CuGa2AsTe2 (Cm, No. 8)
functional: HSE
theoretical E_g: 0.96 eV